C2/m Pt3Si (110)/Fm-3m Cu (110), fit 3; r2SCAN+rVV10; work of interfacial separation 3.26 J m-2; minimum distance across the interface d_min 2.30 Å; contact potential difference 0.985 eV
R-3 SbI3 (01-12)/Pnma YCuS2 (101); r2SCAN+rVV10; work of interfacial separation 0.496 J m-2; minimum distance across the interface d_min 2.50 Å; interface dipole -0.509 eV